Computed values

BiSb3Te5Se, sheet by DFT-PBEsol => computed band gap 0.67 eV
PtNiSi2 (platinum nickel silicide) [Pm], neutral silicon vacancy defect (next to 2 Ni, 4 Pt and 4 Si), 24-site supercell, all Δμ = 0 relative to the elemental phases by r2SCAN+rVV10 (remark: doubtful: it includes the strain energy of another functional's geometry) => formation energy 0.82 eV